crystal  system  functional  remark  projection of the CBM state onto O [%]  CBM spin splitting (minority − majority) [eV]
GaP (F-43m) with O on 6.25% of the P sites (1.5×10²¹ cm⁻³)  periodic array of neutral dopants, at the undoped r2SCAN lattice, no spin-orbit coupling  TASK on r2SCAN geometries  not checked against measurements  0.4  0.082